DFT results

[DFT-PBEsol] Ti2TaWN2 (P4mm), (110) surface, 8.6 Å film: workfunction = 3.84 eV
[DFT-r2SCAN] Cd6 S1 Se3 Te2 (P3m1), Ga on the Cd site (Ga(Cd)) (site 6 of 6), 16.7% Ga: lattice parameter along the a axis = 4.454 Å, unit-cell edge length c = 20.95 Å, ⟨dNN⟩ (dopant site, 4-fold coordination) = 2.601 Å, ΔV/V (per-atom volumes) = -1.105 %
[GLLB-SC] Mo2S3Se (P21/m): computed direct band gap = 1.740 eV
[TPSS] Ge11 Pb1 (P3m1), neutral Ge vacancy (V(Ge)) (site 3 of 11), 48-atom cell (remark: doubtful): D(E) averaged from about 0.4 eV below to about 0.4 eV above EF = 0.207 states/eV per atom
[DFT-PBEsol] Ge1 Mn3 (Pm-3m): lattice parameter along the a axis = 3.593 Å
[DFT-PBE] ordered Ta0.5Nb0.5N (Pmm2), neutral Nb vacancy (V(Nb)), 32-atom cell, from the pure elements: formation energy = 3.44 eV
[PET-OMat-S+D3(BJ) (machine-learned potential)] WMoS2Se2 (Cm), sheet, 1 layer: formation enthalpy = -0.71 eV per atom
[DFT-r2SCAN] V3B4 (Immm), (100) surface, 7.4 Å film: D(E) averaged from about 0.2 eV below to about 0.2 eV above EF = 0.387 states/eV per atom
[DFT-r2SCAN] O6 Sn2 Ti1 (C2): atomic volume = 12.7 A^3/atom
[DFT-PBE] In1 Tl1 (R-3m): formation enthalpy = 0.02 eV per atom
[HSE06@PBE] ordered Si0.5Ge0.5(11-20) surface (P3m1), 7.9 Å film, hydrogen-capped: valence band maximum below the vacuum level = 4.99 eV
[PW91] Pb4C3Ge (P3m1), (11-20) surface, 9.8 Å film (remark: doubtful: it includes the strain energy of another functional's geometry): surface formation energy = 0.55 J m⁻²
[DFT-r2SCAN] NbSi3C4 (R3m), neutral C vacancy (site 2 of 4), 32-atom cell: average outward relaxation of the first-neighbor shell around the defect = -0.133 Å, displacement d_max of the most displaced host atom = 0.179 Å
[DFT-PBE] linnaeite (Co3S4): lattice parameter along the a axis = 9.293 Å [expt.: a = 9.42 Å (H1_1 (spinel type), diffraction)]
[SevenNet-l3i5+D3(BJ) (machine-learned potential)] Ba3SrSn4O8 (P1): formation enthalpy = -2.10 eV per atom
[DFT-PBE] L10 PdHg(110) surface, 12.7 Å film: workfunction = 4.41 eV
[DFT-HSE06] ordered Sn0.5Si0.25Ge0.25O2 (Immm) (remark: doubtful: it includes the strain energy of another functional's geometry): alloy formation enthalpy from the Cmmm parent compounds SnSiO4 and SnGeO4 = 3.299 meV per atom
[DFT (LDA)] Si2 Ta1, thin film exposing the (0001) face, about 9 Å thick, with Sn for the outermost Si: computed bandgap = 0.00 eV
[PBE+D3(BJ)] antifluorite Na2Te, neutral Na vacancy (V(Na)), 24-atom cell: net μ_spin per cell = 0.973 μB, max. atomic spin moment ms = 0.084 μB
[DFT-PBE] F6 Ni1 Rb2(110) surface (Fm-3m), 5.9 Å film (remark: doubtful: it includes the strain energy of another functional's geometry): surface formation energy = 0.19 J m⁻²
[PW91] Al4 As2 S3 (P-6m2) (remark: doubtful): D(E) averaged from about 0.4 eV below to about 0.4 eV above EF = 0.209 states/eV per atom
[DFT-PBEsol] C1 Mo1 V1 (I-4m2): D(E) averaged from about 0.2 eV below to about 0.2 eV above EF = 0.701 states/eV per atom, G_VRH = 132.3 GPa, VRH-averaged elastic modulus E = 333.3 GPa, elastic tensor component C11 = 579.5 GPa, elastic tensor component C12 = 115.9 GPa, elastic tensor component C13 = 135.7 GPa
[DFT (LDA)] ordered Hf0.5Ti0.5Si(010) surface (Pmc2_1), 15.4 Å film: workfunction = 3.86 eV
[PET-MAD-S 1.6 (machine-learned potential)] Au8Pd4In3Bi (I4/mmm): atomic volume = 18.0 A^3/atom